DFT results

GGA-PBEsol predicts that the band of the Si-H stretch of SiH bonded to three Si (one mode per cell) at the reacting site after the step Ge2H6(g) → Ge2H5* + H* (at the two atoms of one dimer (bare Si and bare Si)) on otherwise H-covered Si(001)-2×1 (2.4 nm² cell) (remark: not checked against measurements; the product may have lower forms; rough, from few k-points) has an infrared band strength per cell, summed over the two in-plane axes of 7.1 km/mol.
r2SCAN+rVV10 gives the band of the Si-O stretch of O bonded to two Hf and Si (one mode per cell) at the reacting site after the step O-H* + SiMe3(NMe2) → O-SiMe3* + HNMe2 on hydroxylated m-HfO2(-111) surface (OH coverage: 2.3 nm⁻² terminal, 2.3 nm⁻² bridging) (computational cell 1.3 nm² in area) (remark: not checked against measurements; the product may have lower forms) an absolute IR intensity A per cell (E-field perpendicular to the surface) of 220 km/mol.
rev-vdW-DF2 gives the band of the Hf-O stretch of OH bonded to Hf (mixed with the Ti-O stretch of O bonded to C, Hf and Ti; Hf-O stretch of O bonded to Hf and Ti; 2 modes per cell) at the reacting site after the step Hf-O-H* + Ti(OMe)4 → Hf-O-Ti(OMe)3* + MeOH (earlier: HfCl4 binds at O-H and loses Cl as HCl, then H2O replaces the grafted group's Cl with OH, releasing HCl (three times)) on hydroxylated α-cristobalite SiO2(101) (single silanols, 4.9 OH/nm²) (computational cell 1.6 nm² in area) (remark: not checked against measurements; the product may have lower forms; less sure, as it couples to atoms that were held) an absolute IR intensity A per cell (E-field perpendicular to the surface) of 5.8 km/mol.
rev-vdW-DF2 predicts that the band of the Si-O stretch of O bonded to three Mo and Si (mixed with the symmetric Mo-O stretch of O bonded to three Mo and Si; one mode per cell) at the reacting site after the step SiMe3(NMe2) → SiMe3* + NMe2* on Mo(110) with 0.5 ML O in threefold hollows, (2×1) (computational cell 1.1 nm² in area) (remark: not checked against measurements; the product may have lower forms) has an absolute IR intensity A per cell (E-field perpendicular to the surface) of 79 km/mol.
rev-vdW-DF2 predicts that the band of the antisymmetric Si-N stretch of N bonded to three Si (mixed with the skeletal bend at Si bonded to three C and N; the higher in wavenumber of 2 such; one mode per cell) at the reacting site after the step SiMe3(NMe2) → SiMe3* + NMe2* on clean β-Si3N4(0001) slab (computational cell 1.5 nm² in area) (remark: not checked against measurements; the product may have lower forms) has an absolute IR intensity A per cell (E-field perpendicular to the surface) of 12 km/mol.
GGA-PBEsol predicts that the band of the symmetric Al-O stretch of O bonded to three Al (mixed with the rock of CH3 bonded to Al; one mode per cell) at the reacting site after the step O-SiMe3* + AlMe3 → O-AlMe2* + SiMe4 (earlier: SiMe3(NMe2) binds at O-H and loses NMe2 as HNMe2) on hydroxylated α-Al2O3(0001) slab bearing 15.3 bridging OH per square nanometer of surface (computational cell 1.4 nm² in area) (remark: not checked against measurements; the product may have lower forms; less sure, as it couples to atoms that were held; rough, from few k-points) has an infrared band strength per cell, summed over the two in-plane axes of 65 km/mol.
GGA-PBEsol gives the band of the torsion of CH3 bonded to N (the lower in wavenumber of 2 such; 4 modes per cell) at the reacting site after the step Hf(NMe2)4 → Hf(NMe2)3* + NMe2* on clean (0001) surface of ruthenium (computational cell 1.0 nm² in area) (remark: not checked against measurements; the product may have lower forms) an absolute IR intensity A per cell (E-field perpendicular to the surface) of 0.3 km/mol.
r2SCAN+rVV10 predicts that the band of the bend of CH bonded to two C (mixed with the bend of CH bonded to two C and Cu; bend of NH bonded to C and two Cu; the 2nd highest in wavenumber of 8 such; one mode per cell) at the reacting site after the step aniline → NHPh* + H* (aniline dissociates at a bond to H) on bare Cu(111) (0.9 nm² cell) (remark: not checked against measurements; the product may have lower forms) has an absolute IR intensity A per cell (E-field perpendicular to the surface) of 1.1 km/mol.
GGA-PBEsol gives the band of the bend of OH bonded to three Mg (mixed with the bend of OH bonded to Hf and three Mg; the 4th highest in wavenumber of 4 such; 6 modes per cell) at the reacting site after the step O-H* + Hf(NMe2)4 → O-Hf(NMe2)3* + HNMe2 on hydroxylated MgO(111), with 13.1 bridging OH per nm² (0.9 nm² cell) (remark: not checked against measurements; the product may have lower forms; less sure, as it couples to atoms that were held; rough, from few k-points) an infrared band strength per cell, summed over the two in-plane axes of 760 km/mol.
rev-vdW-DF2 gives the band of the antisymmetric Mo-O stretch of O bonded to Mo (one mode per cell) at the reacting site before the step O-MoO2Cl* + H2O → O-MoO2(OH)* + HCl (earlier: MoO2Cl2 binds at O-H and loses Cl as HCl) on InGaZnO4 (amorphous, surface OH: 6.9 nm⁻²) (computational cell 1.2 nm² in area) (remark: not checked against measurements; one small patch, and a learned potential made the glass) an absolute IR intensity A per cell (E-field perpendicular to the surface) of 29 km/mol.
GGA-PBEsol predicts that the band of the rock of CH3 bonded to N (mixed with the antisymmetric N-C stretch of CH3 bonded to N; the 2nd highest in wavenumber of 3 such; 6 modes per cell) at the reacting site after the step Ti(NMe2)4 → Ti(NMe2)3* + NMe2* on clean (111) surface of iridium (computational cell 1.0 nm² in area) (remark: not checked against measurements; the product may have lower forms) has an absolute IR intensity A per cell (E-field perpendicular to the surface) of 1.0 km/mol.
rev-vdW-DF2 predicts that the band of the rock of CH3 bonded to Si (mixed with the antisymmetric Si-C stretch of CH3 bonded to Si; the 3rd highest in wavenumber of 3 such; 2 modes per cell) at the reacting site after the step SiMe3(NMe2) → SiMe3* + NMe2* on clean (111) surface of gold (computational cell 1.2 nm² in area) (remark: not checked against measurements; the real surface's full reconstruction is left out; the product may have lower forms) has an absolute IR intensity A per cell (E-field perpendicular to the surface) of 0.0 km/mol.
r2SCAN+rVV10 predicts that the band of the bend of GeH bonded to three Ge (the higher in wavenumber of 2 such; one mode per cell) at the reacting site after the step O-H* + Hf(NMe2)4 → O-Hf(NMe2)3* + HNMe2 on Ge(100)-(2×1) with coadsorbed OH and H (one pair per dimer, all OH along one edge of the dimer row) (computational cell 1.3 nm² in area) (remark: not checked against measurements; the product may have lower forms) has an absolute IR intensity A per cell (E-field perpendicular to the surface) of 0.8 km/mol.
r2SCAN+rVV10 predicts that the band of the Mo-O stretch of O bonded to two Co and Mo (one mode per cell) at the reacting site after the step MoO2Cl2 → MoO2Cl* + Cl* on clean (0001) surface of cobalt (computational cell 0.8 nm² in area) (remark: not checked against measurements; the product may have lower forms) has an absolute IR intensity A per cell (E-field perpendicular to the surface) of 0.0 km/mol.
GGA-PBEsol gives the band of the bend of CH bonded to two C and Ru (mixed with the C-C stretch of CH bonded to two C and Ru; the 3rd highest in wavenumber of 6 such; 2 modes per cell) at the reacting site after the step RuCp2 → Ru(C5H5)* + C5H5* on bare W(110) (1.1 nm² cell) (remark: not checked against measurements; the product may have lower forms) an absolute IR intensity A per cell (E-field perpendicular to the surface) of 0.3 km/mol.
GGA-PBEsol predicts that the band of the O-H stretch of hydrogen-bonded OH bonded to two Zr (4 modes per cell) on hydroxylated monoclinic ZrO2(001) slab carrying 7.5 bridging OH groups per square nanometer (computational cell 1.1 nm² in area) (remark: not checked against measurements) has an absolute IR intensity A per cell (E-field perpendicular to the surface) of 9.5 km/mol.